First-principles data

Crystal & System & Theory & Remark & Result \\
\hline
diamond (C) & substitutional palladium, net spin 2 μB at charge 0 and 3 μB at charge -1 & HISS & the spin is unsure; such values missed their lab check & structural relaxation energy of the q = 0 state from the atomic positions of the q = -1 state 0.24 eV; Huang-Rhys parameter for charge state 0, from the relaxed geometry of charge state -1 5.7; ħΩ (charge 0, 0/-1 configuration coordinate) 41 meV; structural relaxation energy of the q = -1 state from the atomic positions of the q = 0 state 0.22 eV; Huang-Rhys parameter for charge state -1, from the relaxed geometry of charge state 0 5.6; ħΩ (charge -1, 0/-1 configuration coordinate) 39 meV \\
β-Si3N4(0001) functionalized with NH2 at 6.0/nm² and NH at 6.0/nm² & band of the scissor of NH2 bonded to Si (4 modes per cell) at the reacting site after the step N-H* + HfI4 → N-HfI3* + HI, 1.5 nm² cell & PBEsol & not checked against measurements; the product may have lower forms; rough, from few k-points & absolute IR intensity A per cell (E ∥ surface, both directions summed) 140 km/mol \\
boundary diffusion of interstitial F along the [001]-axis Σ5 (210) symmetric tilt grain boundary in CsCl-type NiAl & - & RPBE & not checked against measurements & energy barrier to migration along [001] 0.10 eV; energy barrier to migration along [1-20] 1.94 eV; migration barrier along the easiest direction, referenced to bulk -0.20 eV; migration barrier in the easiest direction minus the bulk's, plus the segregation energy -2.10 eV \\
the reaction BH3* + Cl* → BH2* + HCl* on Mo(321) precovered with 7.2 Cl per nm² & 1.11 nm² cell & rev-vdW-DF2 & this method missed its lab check on clean surfaces' barriers; the layer rearranges into a higher form than its reference, and a lower one may exist; it binds differently on the clean surface & ΔEa,app (covered − clean), with gas-phase reference states 0.58 eV \\
wurtzite GaN with Sr on 4.17% of the cation sites and Hf on 4.17% of the cation sites & stress-free, one quasi-random Ga44Sr2Hf2N48 cell, lowest unconstrained path found for polarization reversal in 48 formula units & PBEsol & not checked against measurements & ΔEsw (switching barrier) 97.0 meV per formula unit \\
the reaction HCO* → CH* + O* on Ni-terminated δ-Ni2Si(100) (axes b < a < c) precovered with 15.3 Si per nm² & 1.05 nm² cell & harmonic transition-state theory on r²SCAN+rVV10//rev-vdW-DF2 & the same calculation in rev-vdW-DF2 missed its lab check on clean surfaces' barriers & log10 kf(200 °C) in s⁻¹ 6.4; log10 kf(300 °C) in s⁻¹ 7.6; log10 kf(400 °C) in s⁻¹ 8.5; log10 of the backward rate constant in site⁻¹ s⁻¹ at 300 °C and unit coverages -9.6 \\
elementary step SiH3N(CH3)2* ⟶ N(CH3)2* + SiH3* on CoSi2(111) (Si termination) precovered with 6.3 CH2CHCH2/nm² & 1.12 nm² cell & rev-vdW-DF2 & the barrier may be too high, as the path starts above the reactants' lowest state; the surface itself rearranges; the layer rearranges into a higher form than its reference, and a lower one may exist; the search may have missed a lower arrangement of the layer; the barrier may be too low, as DFT didn't follow the whole path; a lower path may have been missed & r(N···Si) of the scissile bond in the transition structure 2.32 Å; ν‡ (magnitude of the imaginary frequency, fixed slab) 85 cm-1; transition-state net Bader charge of the adsorbate -0.36 e; ZPE(TS) − ZPE(reactant state) 0.10 eV \\
a single Ti adatom on bare RuAl(110) & - & rev-vdW-DF2 & - & shortest interatomic distance to Ru at the top of the lowest hopping barrier 2.01 Å; height above the topmost atom of the clean surface at the saddle point of the lowest-barrier hop 1.82 Å; Bader charge at the transition state of the lowest-barrier hop 0.85 e; absolute Hirshfeld spin moment of the adatom at the saddle point of the easiest hop 0.00 μ_B \\
hydroxylated hexagonal La2O3(0001) at a coverage of 10.0 OH per nm² & band of the rock of CH3 bonded to Si (the higher in wavenumber of 2 such; 3 modes per cell) at the reacting site after the step O-H* + SiMe3(NMe2) → O-SiMe3* + HNMe2, 1.2 nm² cell & PBEsol & not checked against measurements; one of several forms of this termination; the product may have lower forms; rough, from few k-points & absolute IR intensity A per cell (E ∥ surface, both directions summed) 300 km/mol \\
tetragonal (P42/nmc) Hf0.5Zr0.5O2 with Sr on 3.12% of the cation sites and compensating vacancies on 1.56% of the O sites & clamped to the polar phase's (111) plane at -3% biaxial strain, in its own lowest orientation, one quasi-random Zr16Hf15SrO63 cell & r²SCAN+rVV10 & this method missed its lab check; the tetragonal cell is distorted, and is tetragonal only on average & energy difference from the polar Pca2_1 film, E − E_film(Pca2_1) -9.0 meV per formula unit \\
interstitial H in amorphous In-Ti oxide (In:Ti = 5:1) & 155-atom sample no. 2 & r2SCAN & a learned potential made the glass; not checked against measurements & all-O-site mean energy relative to the global minimum found, q = +1 0.95 eV; site-to-site energy standard deviation over all O sites, charge +1 0.36 eV \\
wurtzite-type Al0.75Sc0.25N with zinc substituted on 8.33% and titanium on 8.33% of the cation sites & stress-free, one quasi-random Al28Sc12Ti4Zn4N48 cell, uniform polarization reversal through the layered hexagonal structure & LDA & not checked against measurements & ΔEsw (switching barrier) 42.6 meV per formula unit; relative energy of the reversed state (initial state = 0, dopants not redistributed) 7.0 meV per formula unit; ferroelectric polarization Ps along c, half of the total reversal 2P_s 110.2 μC/cm2 \\